{"compound": "bare monoclinic ZrO2(-111)", "system": "ordered monolayer of the carboxylic acid C13H10O2 (R-COOH → RCOO* + H*, R = biphenyl-4-yl, H* on a surface anion), 4.51 molecules per nm², 2 per cell", "method": "rev-vdW-DF2", "remark": "this kind of calculation missed its lab check", "film thickness from the topmost atom of the uncoated substrate to the topmost atom of the monolayer, ignoring hydrogen [Å]": 10.2}